Computed values

MS2 predicts that InNa2SbI5Br in P1, triclinic (remark: doubtful: it includes the strain energy of another functional's geometry) has an enthalpy of formation of -0.88 eV/atom. mBEEF predicts that HfZr3Pt2N2 in P3m1 has an enthalpy of formation of -1.29 eV/atom. DFT-HSE06 gives InGa2BAs4 in R3m an enthalpy of formation of -0.13 eV/atom. vdW-DF-C09 gives La6P2Se3S in C2, monoclinic (remark: doubtful: it includes the strain energy of another functional's geometry) an enthalpy of formation of -2.02 eV/atom. DFT-r2SCAN predicts that SrSiTeO6 in P-6c2 has an enthalpy of formation of -2.31 eV/atom. DFT (LDA) predicts that InAlPBi in P-4m2, tetragonal has an enthalpy of formation of -0.08 eV/atom. PET-MAD-S 1.6 (machine-learned potential) predicts that ZnKSb in P63/mmc, hexagonal has an enthalpy of formation of -0.54 eV/atom. DFT-PBEsol predicts that GaLaAlCa in F-43m, cubic has an enthalpy of formation of -0.39 eV/atom. DFT-PBEsol gives InLu2Se in R-3m, rhombohedral an enthalpy of formation of -1.01 eV/atom. SevenNet-l3i5 (machine-learned potential) predicts that SnGa2AgSr in Imm2, orthorhombic has an enthalpy of formation of -0.39 eV/atom. AM05 predicts that Ta2AsP in Pmc21, orthorhombic has an enthalpy of formation of -0.69 eV/atom. DFT-HSE06 gives LaV2Si2C in P4/mmm an enthalpy of formation of -0.70 eV/atom. SOGGA gives Sn4SiGe3 in Pmm2, orthorhombic an enthalpy of formation of 0.09 eV/atom. MS2 predicts that AgH4MoNSe4 in I-4, tetragonal (remark: doubtful: it includes the strain energy of another functional's geometry) has an enthalpy of formation of -0.27 eV/atom. DFT-HSE06 predicts that Ni3Co3Nb2 in C222, orthorhombic has an enthalpy of formation of -0.16 eV/atom. DFT-PBEsol predicts that Fe2MnRu6Nb3 in Immm, orthorhombic has an enthalpy of formation of -0.07 eV/atom. SOGGA predicts that Cd2Ba2O2SeTe in P3m1, trigonal (remark: doubtful: it includes the strain energy of another functional's geometry) has an enthalpy of formation of -1.58 eV/atom. DFT-r2SCAN predicts that RbCl2 in C2/m, monoclinic has an enthalpy of formation of -1.53 eV/atom. DFT (LDA) gives SnHg2SiAs4 in I-4, tetragonal an enthalpy of formation of 0.00 eV/atom. SG4 predicts that NbWTa in Amm2, orthorhombic (remark: doubtful: it includes the strain energy of another functional's geometry) has an enthalpy of formation of -0.04 eV/atom. r²SCAN+D4 predicts that Cu2ThSr2S5 in C2/m, monoclinic has an enthalpy of formation of -1.83 eV/atom. BEEF-vdW predicts that Al9TaTi2 in Fmmm, orthorhombic has an enthalpy of formation of -0.39 eV/atom. DFT-PBEsol gives Si9C in R3m, rhombohedral an enthalpy of formation of 0.19 eV/atom. DFT (LDA) predicts that ZrLi2K2Te4 in C222, orthorhombic has an enthalpy of formation of -1.01 eV/atom. DFT-HSE06 predicts that Cd2SiSeS3 in P1, triclinic has an enthalpy of formation of -0.72 eV/atom. DFT-r2SCAN predicts that SnAg in P21/m, monoclinic has an enthalpy of formation of 0.11 eV/atom. MACE-MPA-0 (machine-learned potential) predicts that Pt2Mo2TiHf3 in I4mm, tetragonal has an enthalpy of formation of -0.64 eV/atom. PET-OMAD-S (machine-learned potential) gives Ti2Pt in I4/mmm an enthalpy of formation of -0.72 eV/atom. RPA@r²SCAN predicts that Zn2NaRbP2 in P-3m1, trigonal has an enthalpy of formation of -0.55 eV/atom. SG4 predicts that SrB2C2 in I4/mcm, tetragonal has an enthalpy of formation of -0.26 eV/atom. DFT-HSE06 gives Bi2Sb4As3Se3 in P-1, triclinic an enthalpy of formation of 0.02 eV/atom. vdW-DF-C09 gives CuNiMg2 in Fm-3m, cubic an enthalpy of formation of -0.07 eV/atom.